{"formula": "trigonal GeSi5(11-20) surface", "sg": "P3m1", "case": "d_slab = 7.8 Å, hydrogen termination", "xc": "DFT (PBE)", "computed minimum vertical band gap [eV]": 1.268}
{"formula": "trigonal V2NbB3", "sg": "P-3m1", "xc": "r2SCAN meta-GGA", "atomic volume [Å³ per atom]": 10.6}
{"formula": "trigonal Zr3CN2", "sg": "P-3m1", "case": "neutral B interstitial (B(i)), 24-atom supercell", "xc": "DFT (PBE)", "mean density of states in a window of roughly ±0.4 eV centred on E_F [states/eV per atom]": 0.266}
{"formula": "iron aluminate spinel", "case": "neutral vacant Fe site (Vac(Fe)), 28-atom supercell", "xc": "DFT (PBE)", "average outward movement of the atoms coordinating the defect site [Å]": 0.057, "displacement d_max of the most displaced host atom [Å]": 0.093}
{"formula": "HfZrSi2O8", "sg": "I-4", "case": "neutral Zr vacancy, 60-atom cell", "xc": "DFT (PBE)", "average outward movement of the atoms coordinating the defect site [Å]": 0.212, "displacement d_max of the most displaced host atom [Å]": 0.320}
{"formula": "monoclinic In2GaAl3P3As3(010) surface", "sg": "Cm", "case": "t_film = 18.2 Å", "xc": "DFT (PBEsol)", "computed minimum vertical band gap [eV]": 1.296}
{"formula": "B2AlAsSb2", "sg": "P3m1", "case": "neutral Al vacancy, 24-atom cell, from the pure elements", "xc": "r2SCAN meta-GGA", "remark": "doubtful: it includes the strain energy of another functional's geometry", "formation energy [eV]": 2.25}
{"formula": "α-germanium telluride(11-20) surface", "sg": "R3m", "case": "t_film = 6.3 Å", "xc": "DFT (PBE)", "E_surf [J/m²]": 0.32}
{"formula": "orthorhombic platinum monogermanide(100) surface", "case": "t_film = 8.7 Å", "xc": "PBE+rVV10L", "remark": "doubtful: it includes the strain energy of another functional's geometry", "E_surf [J/m²]": 1.59}
{"formula": "SrB4S7", "sg": "Pmn21", "xc": "DFT (PBEsol)", "formation energy [eV per atom]": -0.78}
{"formula": "Hf3ZrS8", "sg": "C2/m", "xc": "PBE+D3(BJ)", "atomic volume [Å³ per atom]": 21.7}
{"formula": "monoclinic Ge5C3", "sg": "Cm", "case": "substitutional As impurity at the C site (As(C)) (site 2 of 3), 16.7% As-doped", "xc": "optB88-vdW", "mean density of states in a window of roughly ±0.4 eV centred on E_F [states/eV per atom]": 0.194}
{"formula": "Heusler LiPd2Ge(110) surface", "sg": "Fm-3m", "case": "t_film = 6.4 Å", "xc": "DFT (PBEsol)", "E_surf [J/m²]": 1.03}
{"formula": "ordered HfS0.5SeTe0.5", "case": "substitutional Nb impurity at the Hf site (Nb(Hf)) (next to 2 S, 2 Se and 2 Te) in a sheet, 25% Nb-doped", "xc": "DFT (PBEsol)", "remark": "doubtful", "work function Φ [eV]": 4.82}
{"formula": "monoclinic Be3Cu", "sg": "C2/m", "xc": "LAK", "mean density of states in a window of roughly ±0.4 eV centred on E_F [states/eV per atom]": 0.148}
{"formula": "monoclinic BaAsBr(010) surface", "sg": "Cc", "case": "t_film = 9.8 Å", "xc": "HSE06 hybrid DFT", "remark": "doubtful: the cells may differ in a second way, such as a distortion that only some of them made, so their differences needn't come from the stated change", "E_vac − E_VBM [eV]": 3.87}